First-principles data

- freestanding (100)-oriented Hf0.5Zr0.5O2 thin film 6 cation layers thick, cut from the ferroelectric orthorhombic Pca2_1 phase, polar axis c, Hf and Zr in alternate planes, with 2 H2O taken up on each face per 26 Å² cell: one-shot HSE06 on r2SCAN+rVV10 orbitals and geometries (remark: not checked against measurements; the bare film is only metastable; sensitive to the arrangement of H) ionization energy shift with respect to the bare film (referenced to the bulk band edge, average of both faces) -1.64 eV
- a free-standing (011) film of 8 cation layers cut from polar orthorhombic (Pca21) ZrO2, polar axis c, 1×2 cell, with 3 × (F⁻ added on the positive face and O replaced by F on the negative face) per 76 Å² cell: one-shot HSE06 on r2SCAN+rVV10 orbitals and geometries (remark: not checked against measurements; the bare film is only metastable; it may have no barrier to the lower form; only metastable) ionization energy shift with respect to the bare film (referenced to the bulk band edge, average of both faces) 1.06 eV
- freestanding (010)-oriented HfO2 thin film 6 cation layers thick, cut from the ferroelectric orthorhombic Pca2_1 phase, polar axis c, with 2 H2O taken up on each face per 26 Å² cell: HSE06 on r2SCAN+rVV10 geometries (remark: not checked against measurements; the bare film is only metastable; sensitive to the arrangement of H) ionization energy shift with respect to the bare film (referenced to the bulk band edge, average of both faces) -0.54 eV